Calculated properties

Formula & System & Method & Remark & Lower limit of log10 of the uptake rate on oxidised Co over that on SiO2 (150 °C) & Lower limit of log10 of the uptake rate on oxidised Co over that on SiO2 (250 °C) & Lower limit of log10 of the uptake rate on oxidised Co over that on SiO2 (350 °C) & Upper limit of log10 of the uptake rate on oxidised Co over that on SiO2 (150 °C) & Upper limit of log10 of the uptake rate on oxidised Co over that on SiO2 (250 °C) & Upper limit of log10 of the uptake rate on oxidised Co over that on SiO2 (350 °C) \\
\hline
oxidised Co, modelled as wurtzite CoO(0001) with 5.7 nm⁻² bridging OH, against amorphous SiO2 with 4.1 nm⁻² OH & initial uptake of (1-ethyl-1,4-cyclohexadiene)(ethylbenzene)ruthenium with no inhibitor, precursor pressure at the surface 10 Pa & transition-state theory on rev-vdW-DF2//r2SCAN+rVV10 (no better than guessing on published processes) & this method missed its lab check on sticking probabilities; first steps on ideal surfaces, not a film's selectivity; one patch of a glass that a learned potential made; the limits are for a further step that takes 1 s or no time; the reference surface relaxed to a lower form; the slab has a lower form; this approach missed its lab check on selectivity; this method nearly closes the oxide's gap; uptake on SiO2 is rough; uptake on oxidised Co may be too low & -9.5 & -7.6 & -6.2 & -3.4 & 0.2 & 1.0 \\